| compound | space group | method | result |
|---|---|---|---|
| orthorhombic RhNiCa | Imma, No. 74 | r2SCAN | Bader volume averaged over Ca sites 12.5 Å3; Bader volume averaged over Ni sites 15.5 Å3; Bader volume averaged over Rh sites 20.8 Å3 |
| tetragonal Ni₂MgP₂ | I4/mmm, No. 139 | r2SCAN | Bader volume averaged over Mg sites 5.8 Å3; Bader volume averaged over Ni sites 12.3 Å3; Bader volume averaged over P sites 17.5 Å3 |
| monoclinic PaTl₂LiS₄ | P2/m, No. 10 | r2SCAN+rVV10 | mean Bader effective charge Q_B of Li 0.91 e; mean Bader effective charge Q_B of Tl 0.60 e; mean Bader effective charge Q_B of Pa 2.31 e; mean Bader effective charge Q_B of S -1.10 e |
| rhombohedral HfZnO₃ | R-3c, No. 167 | r2SCAN shifted to the HSE06 gap | threshold energy for direct absorption of 1 per micrometer 5.29 eV; calculated blueshift of the absorption onset from the bandgap 0.04 eV; threshold energy for direct absorption of 10 per micrometer 6.14 eV; α at 589 nm (direct transitions only) 0.00 per μm; photovoltaic efficiency limit of a 0.5 μm film from direct optical transitions 0.0 % |
| Ca2Ru3Ir2B4 | Fmmm | r2SCAN | absorption cross section per unit volume of a small sphere in water from 400 to 700 nm 19 μm²/μm³; absorption cross section per unit volume of a small sphere in water from 700 to 1350 nm 6.9 μm²/μm³ |
| orthorhombic Ga₁₄ZnMg | Cmmm, No. 65 | r2SCAN | n(Zn 3d) per atom summed over filled states 10; Zn 3d-band center vs. E_F (occupied states) -7.78 eV; n(Ga 4s) per atom summed over filled states 1.3; Ga 4s-band center vs. E_F (occupied states) -5.35 eV; n(Ga 4p) per atom summed over filled states 1.9; Ga 4p-band center vs. E_F (occupied states) -4.41 eV |
| C9H7FO2S | P-1 | r2SCAN+rVV10 | density of states effective mass for electrons 7.1 mₑ; effective density of states in the conduction band at 300 K 4.8e+20 per cm³; splitting between the lowest and second-lowest conduction bands 0.03 eV; hole mass 5.0 mₑ; m_h* (DOS) 4.9 mₑ; valence-band effective DOS at 300 K 2.7e+20 per cm³ |
| Y2MnS4 | Fd-3m | r2SCAN | volume 24.4 A^3/atom |